Calculated properties

crystal; symmetry; system; theory; remark; result
CoCu2; Fm-3m; (110) surface, 9.8 Å film; DFT-PBE; -; work function 4.55 eV
TaWS4; Cm; -; vdW-DF-cx; doubtful: it includes the strain energy of another functional's geometry; formation energy -1.11 eV/atom
InCu2Sb; P-6m2; (11-20) surface, 10.5 Å film; r²SCAN+rVV10; -; density of states within about 0.2 eV of the Fermi level 0.403 states/eV per atom
3R delafossite YCuO2; -; -; SevenNet-0+D3(BJ) (machine-learned potential); -; volume 15.4 Å³/atom
HfZrC2; P-6m2; -; DFT (r2SCAN); -; density of states within about 0.2 eV of the Fermi level 0.149 states/eV per atom
FeCoNi2B2; Fmm2, orthorhombic; -; SevenNet-0 (machine-learned potential); -; volume 8.8 Å³/atom
YScInN3; I4mm, tetragonal; C dopant on a N site (CN) (next to 4 In, 1 Sc and 1 Y), 1/15 substitution; DFT-PBEsol; -; substitution energy 3.38 eV
ordered AlTa0.75Nb0.25O4; Immm, orthorhombic; -; DFT (r2SCAN); -; volume 10.3 Å³/atom
Mg3Zn3Se5O; R3, rhombohedral; neutral Se vacancy (VSe) (site 2 of 3), 24-atom supercell; HSEsol; doubtful; calculated widest gap near the Fermi level 2.445 eV
GaBP2; R3m, rhombohedral; -; HSE06@PBE; -; "calculated widest gap near the Fermi level 1.184 eV; calculated gap between filled and empty levels 1.184 eV"
antimony tritelluride; -; two-dimensional structure; SCAN; -; electron affinity 4.32 eV
Ta3Al5; P4/mmm; Zn substituting for Al (next to 8 Al and 4 Ta), 1 in 20; DFT-PBE; -; density of states within about 0.4 eV of the Fermi level 0.398 states/eV per atom
Ni3Sn2Bi2; C2/m, monoclinic; -; PET-OMat-S (machine-learned potential); -; "shear modulus (Hill average) 31.82 GPa; Young's modulus (Hill average) 84.40 GPa; Poisson's ratio (Hill average) 0.326; longitudinal speed of sound in a polycrystal 3.511 km/s; transverse speed of sound in a polycrystal 1.784 km/s; elastic Debye temperature 220.3 K"
PtCuAl4; R-3m, rhombohedral; Sn dopant on an Al site (SnAl) (10-fold site), 1/16 substitution; DFT (LDA); -; density of states within about 0.4 eV of the Fermi level 0.336 states/eV per atom
Rb2TeBr5Cl; I4mm, tetragonal; -; DFT (LDA); -; highest zone-centre vibration of the computed cell 251.3 cm⁻¹
nickel; -; thin film exposing the (0001) face, about 8 Å thick, with iron in place of the outermost nickel; WC; -; work function 4.90 eV